DFT results

Q: What does PBEsol on r2SCAN geometries give for the antiphase boundary with (110) as its boundary plane in aluminium antimonide (F-43m) (2×10²⁰ h⁺/cm³ in the valence band) (remark: not checked against measurements)?
A: The fault energy per unit area is 374 mJ/m².

Q: What does LDA on r2SCAN geometries give for the inclusion of four cubically stacked layers on (0001) in InP (P63mc) (both faces together) (remark: not checked against measurements)?
A: The fault energy per unit area is -49.5 mJ/m².

Task: estimate the r2SCAN meta-GGA result for the intrinsic-type stacking fault on the (111) plane of palladium (Fm-3m) (3% compressive strain normal to the plane, including the work done against the constant normal stress) (remark: not checked against measurements).
Answer: fault energy per unit area 204 mJ/m²

Q: What does PBEsol on r2SCAN geometries give for the IDB* configuration of the (10-10) inversion domain boundary in zinc monoxide (P6_3mc) (3% tensile strain normal to the plane, including the work done against the constant normal stress) (remark: not checked against measurements)?
A: The fault energy per unit area is 124 mJ/m².

Q: What does RPBE on r2SCAN geometries give for the stacking fault on (0001) in VSi2 (P6222) (with a shift of 1/6[2-1-10]) (remark: the same calculation in r2SCAN missed its lab check)?
A: The fault energy per unit area is 321 mJ/m².

Task: estimate the r2SCAN meta-GGA result for the intrinsic stacking fault on (111) in a random fcc Cu0.917Pd0.083 alloy (without segregation) (remark: this method missed its lab check).
Answer: stacking fault energy 62.4 mJ/m²

Q: What does HSE06 on r2SCAN geometries give for the antiphase boundary on (110) in ZnSe (F-43m) (after sliding sideways from the ideal structure, with 10×10²⁰ free holes per cm³) (remark: not checked against measurements; the cell has little or no gap)?
A: The fault energy per unit area is 1556 mJ/m².

Task: estimate the PBEsol on r2SCAN geometries result for the (0001) I2 intrinsic stacking fault in hafnium metal (P6_3/mmc) (remark: not checked against measurements).
Answer: fault energy per unit area 326 mJ/m²

Q: What does r2SCAN meta-GGA give for the (111) CTB in gallium monophosphide (F-43m) (rotational twin, under 2% in-plane biaxial compression) (remark: not checked against measurements)?
A: The fault energy per unit area is 12.4 mJ/m².

Task: estimate the r2SCAN meta-GGA result for the IDB* configuration of the (11-20) inversion domain boundary in aluminium nitride (P6_3mc) (remark: not checked against measurements).
Answer: fault energy per unit area 285 mJ/m²

Q: What does PBEsol on r2SCAN geometries give for the (112) CTB in columbium (Im-3m) (after shear displacement parallel to the boundary plane, starting from the ideal structure) (remark: not checked against measurements)?
A: The fault energy per unit area is 264 mJ/m².

Task: estimate the LDA on r2SCAN geometries result for the antiphase boundary with (110) as its boundary plane in zinc telluride (F-43m) (laterally displaced from the ideal geometry, in-plane biaxial strain ε = −2%) (remark: not checked against measurements).
Answer: fault energy per unit area 1167 mJ/m²